Computed values

DFT-PBEsol predicts that a neutral F vacancy (site 1 of 3) in Sc2InF7 (Cmmm) (30-atom cell) has a net μ_spin per cell of 1 μ_B and a maximum atom-resolved spin moment of 0.128 μ_B.

DFT-HSE06 predicts that orthorhombic MnMgSTe (No. 26) has an a-axis lattice constant of 4.303 Å, a unit cell dimension b of 7.380 Å, a unit cell dimension c of 6.906 Å, a D_calc of 3.618 g/cm^3, an average nearest-neighbour interatomic distance of 2.540 Å and an average distance from Mn to its 4 nearest neighbors of 2.630 Å.

HSE12 predicts that tetragonal Fe-Pt-Pd-Ni compound Fe₅Pt₂Pd₂Ni(1 1 0) (No. 99) (thickness t = 7.5 Å) (remark: doubtful) has an electron work function of 4.52 eV.

DFT-r2SCAN gives the point defect Al_O in CaC2-type BaO₂ (site fraction 1/32) a net μ_spin per cell of 1 μ_B and a maximum atom-resolved spin moment of 0.046 μ_B.

DFT-r2SCAN gives the (001) surface of SrPd5Bi2 (Immm) (17.2 Å film) an electron work function of 4.30 eV.

DFT-PBEsol predicts that triclinic niobium vanadium oxide (NbV₃O₁₀) (No. 1) has a theoretical band gap of 1.72 eV.

DFT-r2SCAN predicts that BaSrMgTaO6 (F-43m) has an a-axis lattice constant of 8.105 Å.

SevenNet-l3i5 (machine-learned potential) predicts that tetragonal Zr-Cr-Al compound ZrCr₂Al₄ (No. 139) has an enthalpy of formation of -0.30 eV atom⁻¹.